Calculated properties

With DFT-LDA, we obtain for MgGeP2O8 (space group C2/m, #12) (remark: doubtful) a hole mass (harmonic mean over directions) of 1.826 m_e.
Calculations on ordered KLi2As0.5Sb0.5 (space group Pmm2, #25) with TASK (remark: doubtful) yield a hole mass (harmonic mean over directions) of 0.511 m_e.
Calculations on ordered Cs0.5Rb0.5LiHgS2 (space group Cmm2, #35) with GGA-PBEsol (remark: doubtful) yield a hole mass (harmonic mean over directions) of 1.391 m_e.
With r²SCAN, we obtain for SrMg5As4 (space group P-3m1, #164) a hole mass (harmonic mean over directions) of 0.270 m_e, a shear modulus (Hill average) of 30.62 GPa, a Young's modulus (Hill average) of 77.68 GPa, an elastic constant C11 of 103.4 GPa and an elastic constant C12 of 45.23 GPa.
Calculations on ordered Cd0.2Hg0.4Zn0.4S (space group R3m, #160) with vdW-DF yield a hole mass (harmonic mean over directions) of 0.213 m_e.
Calculations on AlInGa4P4Sb2 (space group C2, #5) with GGA-PBEsol yield a hole mass (harmonic mean over directions) of 0.145 m_e, a shear modulus (Hill average) of 37.76 GPa, a Young's modulus (Hill average) of 95.67 GPa, a highest zone-centre vibration of the computed cell of 399.0 cm⁻¹, an energy of mixing from InGa2P2Sb and AlGa2P2Sb in the Imm2 structure of -0.587 meV/atom and a Poisson's ratio (Hill average) of 0.267.
Calculations on ordered Cd0.5Hg0.25Zn0.25S (space group P3m1, #156) with BLYP yield a hole mass (harmonic mean over directions) of 0.236 m_e.
Calculations on SnZnSe2 (space group R3m) with r²SCAN+rVV10 yield a hole mass (harmonic mean over directions) of 0.335 m_e.
Calculations on ordered MgGeP0.5Sb1.5 (space group C2, #5) with optB86b-vdW yield a hole mass (harmonic mean over directions) of 0.107 m_e.
With GGA-PBEsol, we obtain for NbGaBr6 (space group R-3, #148) a hole mass (harmonic mean over directions) of 0.879 m_e, a shear modulus (Hill average) of 8.69 GPa, a Young's modulus (Hill average) of 21.21 GPa, an elastic constant C11 of 23.80 GPa and an elastic constant C12 of 4.68 GPa.
With GGA-PBEsol, we obtain for MgZn5S5Se (space group Cm, #8) a hole mass (harmonic mean over directions) of 0.385 m_e, a shear modulus (Hill average) of 29.47 GPa, a Young's modulus (Hill average) of 77.81 GPa, a Poisson's ratio (Hill average) of 0.320, a longitudinal speed of sound in a polycrystal of 5.253 km/s and a transverse speed of sound in a polycrystal of 2.702 km/s.
With r²SCAN, we obtain for ordered Sc0.75In0.125Ga0.125N (space group R3m, #160) a hole mass (harmonic mean over directions) of 0.694 m_e.
Calculations on Sn3PtS6Se2 (space group P3m1, #156) with r²SCAN+D3(BJ) yield a hole mass (harmonic mean over directions) of 1.632 m_e.
With r²SCAN, we obtain for InAl4N2P3 (space group R3m, #160) (remark: doubtful: the gap is so narrow that the bands may be inverted) a hole mass (harmonic mean over directions) of 0.312 m_e.
Calculations on K2Li2SnTe4 (space group C222, #21) with r²SCAN yield a hole mass (harmonic mean over directions) of 1.029 m_e.
Calculations on SrCaGe (space group F-43m, #216) with GGA-PBEsol yield a hole mass (harmonic mean over directions) of 0.498 m_e, a shear modulus (Hill average) of 19.48 GPa, a Young's modulus (Hill average) of 48.87 GPa, an elastic constant C11 of 73.62 GPa and an elastic constant C12 of 12.96 GPa.